Simulation summary

| crystal | symmetry | system | theory | remark | result |
|---|---|---|---|---|---|
| hydroxylated α-Al2O3(0001) (15.3 bridging OH/nm²) | - | Al atom (in C2H6Al; bonded to 2 C, and to 2 O of the surface) of the adsorbed product of the step O-SiMe3* + Al2Me6 → O-Al2Me5* + SiMe4 (earlier: SiMe3(NMe2) binds at O-H and loses NMe2 as HNMe2), surface coverage 0.73 nm⁻² | HSE06 ΔSCF on r2SCAN+rVV10 geometries | its lab check passed, but had no case like this; the product may have lower forms | Al 2p3/2 BE shift from the substrate signal -0.10 eV |
| amorphous form of Ga2O3 | - | O atom (neighbours Ga at 1.86 Å (which has 5 O), Ga at 1.87 Å (4 O), Ga at 1.90 Å (4 O); 2.38 Å from the defect) at an O vacancy holding one H (charge +1; as H on metal; the missing O was bonded to 4 Ga; nearest metals Ga at 1.8 Å, Ga at 2.1 Å, Ga at 2.2 Å, Ga at 2.3 Å and Ga at 3.4 Å) | HSE06 on r2SCAN geometries | such values missed their lab check; a learned potential made the glass | nuclear quadrupole coupling constant C_Q of ¹⁷O 7.54 MHz; asymmetry ηQ of the quadrupole coupling tensor 0.12 |
| bare monoclinic WO3(001) | - | ordered monolayer of the thiol C12H10S (R-SH → RS* + H*, R = biphenyl-4-yl, H* on a surface anion), 3.69 molecules per nm², 2 per cell | r2SCAN+rVV10 on rev-vdW-DF2 geometries | not checked against measurements; protons moved, so the layer isn't quite the equation's product | reaction energy per molecule relative to the uncoated surface and gas-phase molecules (negative = favorable) -1.47 eV |
| gaseous BF3(SMe2) | - | name: (dimethyl sulfide)trifluoroboron | ωB97M-V//ωB97X-D3(BJ) | not checked against measurements | vertical IP 10.46 eV; adiabatic ionisation energy (cation relaxes to weakly associated fragments) 8.83 eV; EA_ad (anion is a loosely bound fragment complex) 0.32 eV |
| tetragonal (P42/nmc) Hf0.5Zr0.5O2 with uncompensated O vacancies on 1.56% of the O sites | - | no applied stress, one SQS realization with cell contents Hf16Zr16O63 | r2SCAN+rVV10 | - | effective coordination number of Hf 6.6; average bond distance of Hf to its bonded neighbors 2.141 angstrom; effective coordination number of Zr 6.5; average bond distance of Zr to its bonded neighbors 2.154 angstrom; effective coordination number of O 3.3; average bond distance of O to its bonded neighbors 2.147 angstrom |
| clean Cu(111) surface | - | C atom (bonded to 3 H and O; one of 4 alike) of intact adsorbed Hf(OMe)4, surface coverage 1.14 nm⁻² | RPBE ΔSCF on r2SCAN+rVV10 geometries | not checked against measurements | core-level C 1s binding-energy shift (relative to C bonded to 3 H and O in gaseous Hf(OMe)4, after adding the adsorbate-free surface's work function) -0.97 eV |
| In2O3:Tl (Ia-3, [Tl] = 9.5×10²⁰ cm⁻³, 3.12% of In sites) | - | periodic array of neutral dopants, site beside 6 O, at the undoped r2SCAN lattice, site symmetry 2 | r²SCAN | not checked against measurements; another form is close in energy, and other methods may prefer it | average first-shell distance around thallium 2.261 angstrom; minimum nearest-neighbour distance of Tl 2.192 angstrom; longest bond length around Tl 2.299 angstrom; displacement of the Tl atom from its ideal lattice site 0.02 angstrom; average bond length of the replaced host atom before doping 2.189 angstrom; average linear lattice strain if the cell were allowed to relax 0.139 % |
| wurtzite GaN with Mg on 6.25% of the cation sites and compensating vacancies on 2.08% of the N sites | - | stress-free, one quasi-random Ga45Mg3N47 cell | r2SCAN+rVV10 | not checked against measurements | static dielectric constant perpendicular to c at fixed strain 9.60; static dielectric constant parallel to c at constant strain, ε∥^S 10.79 |
| SiMe3(OH) adsorbed on bare Ru(0001) | - | molecular adsorption, coverage 0.99 nm⁻² | rev-vdW-DF2 | the same calculation in r2SCAN+rVV10 missed its lab check | energy of adsorption, negative when adsorption is favorable -0.90 eV |
| amorphous InGaZnO4 generated with a cooling rate of 270 K/ps | - | O atom (bonded to 2 In and 2 Ga; 3.95 Å from the defect) at interstitial H (charge -1; as H on metal; nearest metals Ga at 1.5 Å, Zn at 2.5 Å, In at 2.6 Å, Zn at 2.9 Å and In at 3.3 Å) | HSE06 on r2SCAN geometries | such values missed their lab check; a learned potential made the glass; usually not the lowest form at this charge | nuclear quadrupole coupling constant C_Q of ¹⁷O 4.99 MHz |
| NiAl | Pm-3m | in tension along [110], other stresses relaxed | r²SCAN | past the first instability in r2SCAN | ρv² of the slowest elastic wave at 10% elongation 5.7 GPa; ρv² of the slowest elastic wave at 12.5% elongation -1.0 GPa; ρv² of the slowest elastic wave at 20% elongation -13.3 GPa |
| W(CH2) on W(110) | - | - | rev-vdW-DF2 | this method missed its lab check | formation energy relative to W(s), CH4(g) and H2(g) 1.73 eV |
| gaseous AlF(NH2)⁺ | - | singlet, cation of: amidofluoroaluminium | ωB97X-D3(BJ) | - | zero-point energy EZP 0.755 eV; minimum harmonic frequency ω_min 172 1/cm; ω_max (harmonic) 3651 1/cm |
| gaseous SnCl4(PMe3) | - | name: tetrachloro(trimethylphosphine)tin | binary-encounter-Bethe (BEB) theory on Hartree-Fock orbitals with an ωB97M-V threshold | not checked against measurements | electron-impact total ionization cross section (TICS) at 10 eV 0.0550 Å²; electron-impact total ionization cross section (TICS) at 12 eV 0.474 Å²; electron-impact total ionization cross section (TICS) at 15 eV 3.20 Å²; electron-impact total ionization cross section (TICS) at 20 eV 9.49 Å²; electron-impact total ionization cross section (TICS) at 30 eV 18.4 Å²; electron-impact total ionization cross section (TICS) at 50 eV 25.6 Å² |
| H-terminated Si(110) except at the reaction site | - | reaction SiH2Cl2(g) → SiHCl2* + H* (dissociative adsorption) at two bonded surface atoms (bare Si and bare Si), 1.25 nm² surface cell | transition-state theory on r2SCAN+rVV10 | this method missed its lab check on barriers | log10 of the rate in s⁻¹ per unoccupied site for gas-phase reactant at 1 Torr crossing the barrier at 400 °C 1.4; log10 of the rate in s⁻¹ per unoccupied site for gas-phase reactant at 1 Torr crossing the barrier at 600 °C 1.4; log10 of the rate in s⁻¹ per unoccupied site for gas-phase reactant at 1 Torr crossing the barrier at 800 °C 1.4; log10 of the rate in s⁻¹ per unoccupied site for gas-phase reactant at 1 Torr crossing the barrier at 1000 °C 1.4; lg(k/s⁻¹), adsorbed state → TS, at 400 °C 9.7; lg(k/s⁻¹), adsorbed state → TS, at 600 °C 10.2 |
| SiO2(101) (α-cristobalite, NH2 coverage 4.9 nm⁻²) | - | full inhibitor layer of butanethiol (bound by BuSH + NH2* → C4H9S* + NH3), grafting density 4.9 molecules/nm², 1.63 nm² simulation cell | r2SCAN+rVV10 | this method missed its lab check on layers' densities and losses; the slab has a lower form; this layer may not form | mean ΔE_rxn per molecule -0.21 eV; reaction energy for refilling the vacancy left by the most weakly bound molecule -0.26 eV |